DFT results

- the reaction Al(CH3CH(CH2)CH3)Br2* → Al(CH3CH(CH2)CH3)Br* + Br* on Al/Sc-terminated Al3Sc(111): harmonic transition-state theory on r2SCAN+rVV10//rev-vdW-DF2 (remark: the same calculation in rev-vdW-DF2 missed its lab check on barriers) log10 of the forward rate constant in s⁻¹ (200 °C) 11.4, log10 of the forward rate constant in s⁻¹ (300 °C) 11.5, log10 of the forward rate constant in s⁻¹ (400 °C) 11.6, log10 of the backward rate constant in s⁻¹ (300 °C, per site at unit coverages) 9.5, log10 of the reaction probability per collision from the gas (300 °C) 0.0
- the reaction Al(CH3)3* + MoBr4* → Al(CH3)3Br* + MoBr3* on Mo(110): harmonic transition-state theory on RPBE//rev-vdW-DF2 (remark: close to its periodic image, so may depend on the cell's size; only an estimate, as no saddle converged; a reactant or product has no intact minimum) log10 of the forward rate constant in s⁻¹ (200 °C, per site at unit coverages) 7.6, log10 of the forward rate constant in s⁻¹ (300 °C, per site at unit coverages) 8.6, log10 of the forward rate constant in s⁻¹ (400 °C, per site at unit coverages) 9.2
- reaction Ta(N(CH3)2)N* → TaN* + N(CH3)2* on N-terminated ε-TaN(10-11): harmonic transition-state theory on optB88-vdW//rev-vdW-DF2 (remark: the same calculation in rev-vdW-DF2 missed its lab check on barriers) log10 of the forward rate constant in s⁻¹ (200 °C) 5.5, log10 of the forward rate constant in s⁻¹ (300 °C) 6.7, log10 of the forward rate constant in s⁻¹ (400 °C) 7.5, log10 of the backward rate constant in s⁻¹ (300 °C, per site at unit coverages) 7.7
- reaction Al(N(CH3)2)2(Cp)* → Al(N(CH3)2)(Cp)* + N(CH3)2* on Al-terminated Al3Ti(110): harmonic transition-state theory on rev-vdW-DF2 (remark: this method missed its lab check on barriers) log10 of the forward rate constant in s⁻¹ (200 °C) 9.0, log10 of the forward rate constant in s⁻¹ (300 °C) 9.7, log10 of the forward rate constant in s⁻¹ (400 °C) 10.2, log10 of the backward rate constant in s⁻¹ (300 °C, per site at unit coverages) 4.8, log10 of the reaction probability per collision from the gas (300 °C) 0.0
- decomposition of adsorbed SiH3Cl to adsorbed SiH2Cl and adsorbed H on silicon-terminated tetragonal MoSi2(112) with 16.9 extra silicon atoms preadsorbed per square nanometer, 1.24 nm² cell: harmonic transition-state theory on RPBE//rev-vdW-DF2 (remark: the surface itself rearranges; the layer rearranges into a lower form than its reference; the layer has a lower arrangement that the search missed; counts from the reactant's rearranged layer; the reactant is unbound in this method, so this means little) log10 of the forward rate constant in s⁻¹ (200 °C) 7.5, log10 of the forward rate constant in s⁻¹ (300 °C) 8.2, log10 of the forward rate constant in s⁻¹ (400 °C) 8.8
- *CH3C(C)CH2 → *CH3C(C)CH + *H over Ir(111): harmonic transition-state theory on optB88-vdW//rev-vdW-DF2 (remark: the same calculation in rev-vdW-DF2 missed its lab check on barriers) log10 of the forward rate constant in s⁻¹ (200 °C) 5.9, log10 of the forward rate constant in s⁻¹ (300 °C) 7.2, log10 of the forward rate constant in s⁻¹ (400 °C) 8.1, log10 of the backward rate constant in s⁻¹ (300 °C, per site at unit coverages) 7.2
- step Ti(CH3)* + H* → Ti* + CH4* on the N/Ti-terminated TiN(100) surface: harmonic transition-state theory on r2SCAN+rVV10//rev-vdW-DF2 (remark: the same calculation in rev-vdW-DF2 missed its lab check on barriers; the saddle is only one stage's, and another may be higher; a lower minimum lies just before the saddle; DFT didn't follow the whole path) log10 of the forward rate constant in s⁻¹ (200 °C, per site at unit coverages) 8.3, log10 of the forward rate constant in s⁻¹ (300 °C, per site at unit coverages) 9.2, log10 of the forward rate constant in s⁻¹ (400 °C, per site at unit coverages) 9.9
- dissociation step cyclo[CH2CHCHCHCHCH]_ads → C6H6_ads + H_ads on the Ni(111) slab: harmonic transition-state theory on RPBE//rev-vdW-DF2 log10 of the forward rate constant in s⁻¹ (200 °C) 9.0, log10 of the forward rate constant in s⁻¹ (300 °C) 9.7, log10 of the forward rate constant in s⁻¹ (400 °C) 10.3, log10 of the backward rate constant in s⁻¹ (300 °C, per site at unit coverages) 4.1
- *W(C2H5)F3 → *W(C2H5)F2 + *F over W(110): harmonic transition-state theory on r2SCAN+rVV10//rev-vdW-DF2 (remark: the same calculation in rev-vdW-DF2 missed its lab check on barriers) log10 of the forward rate constant in s⁻¹ (200 °C) 4.8, log10 of the forward rate constant in s⁻¹ (300 °C) 6.3, log10 of the forward rate constant in s⁻¹ (400 °C) 7.3, log10 of the backward rate constant in s⁻¹ (300 °C, per site at unit coverages) 4.4
- the reaction SiH3Br* → SiH3* + Br* on Si-terminated tetragonal WSi2(112): harmonic transition-state theory on rev-vdW-DF2 (remark: this method missed its lab check on barriers) log10 of the forward rate constant in s⁻¹ (200 °C) 9.9, log10 of the forward rate constant in s⁻¹ (300 °C) 10.2, log10 of the forward rate constant in s⁻¹ (400 °C) 10.5, log10 of the backward rate constant in s⁻¹ (300 °C, per site at unit coverages) -1.3, log10 of the reaction probability per collision from the gas (300 °C) -1.9
- dissociation step *CHNH2 → *NH2 + *CH on the (110) facet of IrAl terminated by both Al and Ir: harmonic transition-state theory on r2SCAN+rVV10//rev-vdW-DF2 (remark: the same calculation in rev-vdW-DF2 missed its lab check on barriers) log10 of the forward rate constant in s⁻¹ (200 °C) 0.9, log10 of the forward rate constant in s⁻¹ (300 °C) 3.1, log10 of the forward rate constant in s⁻¹ (400 °C) 4.6, log10 of the backward rate constant in s⁻¹ (300 °C, per site at unit coverages) 4.3
- the reaction Co(CO)* → Co* + CO* on Al/Co-terminated CoAl(110): harmonic transition-state theory on RPBE//rev-vdW-DF2 (remark: the program warned about an electronic state) log10 of the forward rate constant in s⁻¹ (200 °C) 11.4, log10 of the forward rate constant in s⁻¹ (300 °C) 11.6, log10 of the forward rate constant in s⁻¹ (400 °C) 11.7